We ran DFT (PBEsol) on SnSiO4 [F-43m] (at 1.5 GPa) and found that its lowest optical phonon frequency at Γ (imaginary shown as negative) is -134.2 cm-1 and its mean high-frequency relative permittivity is 2.218.
We ran SevenNet-0 (machine-learned potential) on Cu₂GaAlO₄ [P2/m] and found that its lowest optical phonon frequency at Γ (imaginary shown as negative) is 54.84 cm-1.
We ran DFT (PBE) on Ge₃Si [P3m1] and found that its lowest optical phonon frequency at Γ (imaginary shown as negative) is 61.50 cm-1.
When ZrPtP₂Br₂ [Pm] is calculated with SevenNet-l3i5+D3(BJ) (machine-learned potential) (remark: doubtful: it relaxed to a cell whose proportions differ from the given one's by over 8%), the lowest optical phonon frequency at Γ (imaginary shown as negative) is 35.34 cm-1.
When NiSe (nickel selenide) [P4₂/mmc] is calculated with PET-OMat-S (machine-learned potential), the lowest optical phonon frequency at Γ (imaginary shown as negative) is 129.3 cm-1.
We ran PET-OMAD-S (machine-learned potential) on CsCdSb [P4/nmm] and found that its lowest optical phonon frequency at Γ (imaginary shown as negative) is 38.40 cm-1.
We ran DFT (r2SCAN) on smithsonite (zinc carbonate) [R3̄c] (under biaxial strain of +0.8% in the (0001) plane) and found that its lowest optical phonon frequency at Γ (imaginary shown as negative) is 150.6 cm-1, its mean high-frequency relative permittivity is 3.240, its mean long-wavelength refractive index is 1.800 and its ne − no is -0.232. As measured, unstrained ZnCO3 (R-3c) has a refractive index of 1.7. As measured, unstrained ZnCO3 (smithsonite, R-3c) has a size of the birefringence of 0.228 (at 589 nm).
When KAlSiO4 [P31c] is calculated with DFT (PBEsol), the lowest optical phonon frequency at Γ (imaginary shown as negative) is -25.81 cm-1, the mean high-frequency relative permittivity is 2.481, the mean long-wavelength refractive index is 1.575 and the ne − no is -0.004. In experiments on KAlSiO4 (kaliophilite), the refractive index is 1.532 (at 589 nm, single tabulated index) and the size of the birefringence is 0.005 (single crystal, at 589 nm).
We ran PBE+D3(BJ) on WSSe [Pm] (under biaxial strain of -3.6% in the (001) plane, other dimensions fixed) and found that its lowest optical phonon frequency at Γ (imaginary shown as negative) is 32.51 cm-1.
When InGa₃Sb₄ [P4̄m2] is calculated with DFT (PBEsol), the lowest optical phonon frequency at Γ (imaginary shown as negative) is 37.90 cm-1.
We ran MACE-MPA-0 (machine-learned potential) on Ta₂NbSi₆ [C222] and found that its lowest optical phonon frequency at Γ (imaginary shown as negative) is 123.8 cm-1.
When La₂SSe₂ [P6̄m2] (under biaxial strain of +1.2% in the (101̄0) plane) is calculated with PET-MAD-S 1.6+D3(BJ) (machine-learned potential), the lowest optical phonon frequency at Γ (imaginary shown as negative) is -73.68 cm-1.
When Ir₆GeSi₂ [P6̄] is calculated with PET-OMAD-S (machine-learned potential), the lowest optical phonon frequency at Γ (imaginary shown as negative) is -70.10 cm-1.
We ran PET-OMAD-S (machine-learned potential) on zinc-blende indium phosphide [F4̄3m] (shear strain of +2.4% between the [110] and [001] directions) and found that its lowest optical phonon frequency at Γ (imaginary shown as negative) is 293.5 cm-1.
When YSmCuO₄ [I4mm] is calculated with MACE-MPA-0 (machine-learned potential), the lowest optical phonon frequency at Γ (imaginary shown as negative) is 105.8 cm-1.
We ran DFT (PBE) on C11b NbSi2 [I4/mmm] (+1% biaxial strain in the (001) plane, other dimensions held) and found that its lowest optical phonon frequency at Γ (imaginary shown as negative) is 254.0 cm-1.